Computed values

We ran r2SCAN on r2SCAN+rVV10 geometries on a surface Ru atom (bonded to 9 Ru, and to N of the adsorbate; 0.1 Å above the adsorbate-free surface's top heavy atom) beside intact adsorbed tBuNH2 on pristine Ru(0001) (coverage 0.99 per nm²) and found that its Bader charge on Ru in the ground state is 0.10 e and its final-state Bader charge of Ru, including the core-hole charge is -0.18 e.